We ran r²SCAN on Rb3RhF6 [C2/m] and found that its Rb 4p PDOS per atom integrated over occupied states is 6.0, its barycentre of the filled part of the Rb 4p band referenced to the valence band edge Ev is -9.80 eV, its Rh 4d PDOS per atom integrated over occupied states is 7.1, its barycentre of the filled part of the Rh 4d band referenced to the valence band edge Ev is -1.74 eV, its F 2p PDOS per atom integrated over occupied states is 5.7 and its barycentre of the filled part of the F 2p band referenced to the valence band edge Ev is -3.98 eV.
We ran r2SCAN+U+rVV10 on NaW2O2Br6 [Imm2] and found that its W 5d PDOS per atom integrated over occupied states is 3.8, its EF-referenced center of mass of the occupied W 5d partial DOS is -4.57 eV, its O 2p PDOS per atom integrated over occupied states is 4.8, its EF-referenced center of mass of the occupied O 2p partial DOS is -5.48 eV, its Br 4p PDOS per atom integrated over occupied states is 5.3 and its EF-referenced center of mass of the occupied Br 4p partial DOS is -3.26 eV.
We ran r²SCAN on Ag4Au3Sn2 [C2/m] and found that its Sn 5p PDOS per atom integrated over occupied states is 2.8 and its EF-referenced center of mass of the occupied Sn 5p partial DOS is -3.69 eV.
When Sr2ZrTiO6 [P4mm] is calculated with r²SCAN, the Zr 4d PDOS per atom integrated over occupied states is 1.8, the barycentre of the filled part of the Zr 4d band referenced to the valence band edge Ev is -3.13 eV, the Ti 3d PDOS per atom integrated over occupied states is 2.0, the barycentre of the filled part of the Ti 3d band referenced to the valence band edge Ev is -3.11 eV, the O 2p PDOS per atom integrated over occupied states is 5.1 and the barycentre of the filled part of the O 2p band referenced to the valence band edge Ev is -2.05 eV.
When tetragonal Ga₂IrRh₄Ni [No. 123] is calculated with r²SCAN, the Ni 3d PDOS per atom integrated over occupied states is 8.7, the EF-referenced center of mass of the occupied Ni 3d partial DOS is -2.29 eV, the Rh 4d PDOS per atom integrated over occupied states is 8.3, the EF-referenced center of mass of the occupied Rh 4d partial DOS is -2.88 eV, the Ir 5d PDOS per atom integrated over occupied states is 7.8 and the EF-referenced center of mass of the occupied Ir 5d partial DOS is -3.30 eV.
We ran r²SCAN on Na4Pu3MoN8 [Cm] and found that its N 2p PDOS per atom integrated over occupied states is 3.9 and its barycentre of the filled part of the N 2p band referenced to the valence band edge Ev is -2.94 eV.
We ran r²SCAN on orthorhombic Ga₂In₂Sc₅ [No. 64] and found that its Ga 4s PDOS per atom integrated over occupied states is 1.2, its EF-referenced center of mass of the occupied Ga 4s partial DOS is -6.56 eV, its Ga 4p PDOS per atom integrated over occupied states is 2.8 and its EF-referenced center of mass of the occupied Ga 4p partial DOS is -2.01 eV.
When Pt3Cu8 [C2/m] is calculated with r²SCAN, the Pt 5d PDOS per atom integrated over occupied states is 9.3, the EF-referenced center of mass of the occupied Pt 5d partial DOS is -3.24 eV, the Cu 3d PDOS per atom integrated over occupied states is 9.8 and the EF-referenced center of mass of the occupied Cu 3d partial DOS is -2.65 eV.
When YIr3Al2 [P6/mmm] is calculated with r²SCAN, the Y 4d PDOS per atom integrated over occupied states is 2.0, the EF-referenced center of mass of the occupied Y 4d partial DOS is -2.48 eV, the Ir 5d PDOS per atom integrated over occupied states is 8.1, the EF-referenced center of mass of the occupied Ir 5d partial DOS is -2.83 eV, the Al 3p PDOS per atom integrated over occupied states is 2.1 and the EF-referenced center of mass of the occupied Al 3p partial DOS is -3.95 eV.
When monoclinic Pt₂CoTe₆ [No. 12] is calculated with r2SCAN+rVV10, the Te 5p PDOS per atom integrated over occupied states is 4.1 and the EF-referenced center of mass of the occupied Te 5p partial DOS is -3.30 eV.
When orthorhombic Ag₂Pt₂La₃Ge₄ [No. 71] is calculated with r²SCAN, the Ag 4d PDOS per atom integrated over occupied states is 9.7, the EF-referenced center of mass of the occupied Ag 4d partial DOS is -5.00 eV, the Ge 4s PDOS per atom integrated over occupied states is 1.4, the EF-referenced center of mass of the occupied Ge 4s partial DOS is -8.65 eV, the Ge 4p PDOS per atom integrated over occupied states is 3.0 and the EF-referenced center of mass of the occupied Ge 4p partial DOS is -2.64 eV.
When orthorhombic ScLaSi₃ [No. 63] is calculated with r²SCAN, the La 5d PDOS per atom integrated over occupied states is 2.4, the EF-referenced center of mass of the occupied La 5d partial DOS is -2.76 eV, the La 4f PDOS per atom integrated over occupied states is 0.2, the EF-referenced center of mass of the occupied La 4f partial DOS is -1.59 eV, the Sc 3d PDOS per atom integrated over occupied states is 1.9 and the EF-referenced center of mass of the occupied Sc 3d partial DOS is -1.74 eV.